Computed values

Calculations on aqueous [VO(C2H5NO2)(OH)2(H2O)2]⁺ (distorted octahedral, singlet, ligand bound by 1 carboxyl O, protonated at amine N; ligand, in any protonation state: glycinate) with ωB97M-V/SMD//B3LYP-D4 with no outer waters yield a V–O(carboxyl) Wiberg bond index of 0.41, a V–oxo Wiberg bond index of 2.14, a minimum V–OH Wiberg bond order of 0.91, a highest WBI among the V–OH bonds of 0.97, a lowest V–OH2 Wiberg bond index of 0.14 and a largest V–water Wiberg bond order of 0.24.

With ωB97M-V/SMD//B3LYP-D4 with no outer waters, we obtain for the aqueous [VO2(C4H6O6)(H2O)3]⁺ ion (distorted octahedral, singlet, ligand bound by 1 carboxyl O, protonated at alcohol O ×2 and carboxyl O ×2; ligand, in any protonation state: L-tartrate) a V–O(carboxyl) Wiberg bond index of 0.15, a min. Wiberg BO for V–O(oxo) of 1.92, a maximum vanadium–oxo bond order (Wiberg) of 1.94, a lowest V–OH2 Wiberg bond index of 0.19 and a largest V–water Wiberg bond order of 0.37.